Computed values

Crystal	Space group	Theory	Result
Na4MgNi4O10	P1	r²SCAN+U	Ni 3d orbital occupancy per atom 8.0; centroid of the occupied Ni 3d PDOS (E_VBM = 0) -3.91 eV; O 2p orbital occupancy per atom 5.1; centroid of the occupied O 2p PDOS (E_VBM = 0) -3.21 eV
La3YTe6	Pnnm	r²SCAN+rVV10	La 5d orbital occupancy per atom 1.9; La 4f orbital occupancy per atom 0.2; centroid of the occupied La 4f PDOS (E_VBM = 0) -1.61 eV; Y 4d orbital occupancy per atom 1.9; Te 5s orbital occupancy per atom 1.7; centroid of the occupied Te 5s PDOS (E_VBM = 0) -10.68 eV
V2CrRu	Fm-3m	DFT (r2SCAN)	V 3d orbital occupancy per atom 3.8; centroid of the occupied V 3d PDOS (E_F = 0) -2.31 eV; Cr 3d orbital occupancy per atom 5.2; centroid of the occupied Cr 3d PDOS (E_F = 0) -2.09 eV; Ru 4d orbital occupancy per atom 7.3; centroid of the occupied Ru 4d PDOS (E_F = 0) -3.60 eV
RhPaTiO6	P4_2nm	DFT (r2SCAN)	Rh 4d orbital occupancy per atom 7.2; centroid of the occupied Rh 4d PDOS (E_VBM = 0) -2.30 eV; Pa 6d orbital occupancy per atom 1.5; centroid of the occupied Pa 6d PDOS (E_VBM = 0) -4.67 eV; Pa 5f orbital occupancy per atom 1.5; centroid of the occupied Pa 5f PDOS (E_VBM = 0) -2.91 eV
Sc6Sb3AsSe2	C2/m	DFT (r2SCAN)	As 4s orbital occupancy per atom 1.6; centroid of the occupied As 4s PDOS (E_F = 0) -11.67 eV; As 4p orbital occupancy per atom 4.1; centroid of the occupied As 4p PDOS (E_F = 0) -3.46 eV; Se 4p orbital occupancy per atom 4.8; centroid of the occupied Se 4p PDOS (E_F = 0) -4.91 eV
RbY(SeO4)2	P-3m1	DFT (r2SCAN)	Rb 4p orbital occupancy per atom 6.0; centroid of the occupied Rb 4p PDOS (E_VBM = 0) -7.75 eV; Y 4d orbital occupancy per atom 1.2; centroid of the occupied Y 4d PDOS (E_VBM = 0) -3.25 eV; Se 4p orbital occupancy per atom 1.4; centroid of the occupied Se 4p PDOS (E_VBM = 0) -5.13 eV
CeCrOSe2	C2/m	DFT (r2SCAN)	Ce 5d orbital occupancy per atom 1.4; centroid of the occupied Ce 5d PDOS (E_F = 0) -4.24 eV; Ce 4f orbital occupancy per atom 1.2; centroid of the occupied Ce 4f PDOS (E_F = 0) -0.50 eV; Cr 3d orbital occupancy per atom 4.5; centroid of the occupied Cr 3d PDOS (E_F = 0) -2.72 eV
Zr2PtIn	P4/mmm	DFT (r2SCAN)	In 5p orbital occupancy per atom 2.3; centroid of the occupied In 5p PDOS (E_F = 0) -2.65 eV
Tb3Ru4Si12	Cmce	DFT (r2SCAN)	Tb 5d orbital occupancy per atom 2.3; centroid of the occupied Tb 5d PDOS (E_F = 0) -3.73 eV; Ru 4d orbital occupancy per atom 7.6; centroid of the occupied Ru 4d PDOS (E_F = 0) -3.27 eV; Si 3p orbital occupancy per atom 2.7; centroid of the occupied Si 3p PDOS (E_F = 0) -4.57 eV
FeCoRh2	I-4m2	DFT (r2SCAN)	Fe 3d orbital occupancy per atom 6.5; centroid of the occupied Fe 3d PDOS (E_F = 0) -3.22 eV; Co 3d orbital occupancy per atom 7.6; centroid of the occupied Co 3d PDOS (E_F = 0) -2.82 eV; Rh 4d orbital occupancy per atom 8.4; centroid of the occupied Rh 4d PDOS (E_F = 0) -2.78 eV
La3IrSb	Pnma	r²SCAN+rVV10	La 5d orbital occupancy per atom 2.2; centroid of the occupied La 5d PDOS (E_F = 0) -2.26 eV; La 4f orbital occupancy per atom 0.2; centroid of the occupied La 4f PDOS (E_F = 0) -2.16 eV; Ir 5d orbital occupancy per atom 7.9; centroid of the occupied Ir 5d PDOS (E_F = 0) -2.91 eV
ErNi2B2	C2/c	DFT (r2SCAN)	Er 5d orbital occupancy per atom 2.1; centroid of the occupied Er 5d PDOS (E_F = 0) -3.27 eV; Ni 3d orbital occupancy per atom 8.7; centroid of the occupied Ni 3d PDOS (E_F = 0) -2.79 eV; B 2p orbital occupancy per atom 2.7; centroid of the occupied B 2p PDOS (E_F = 0) -4.24 eV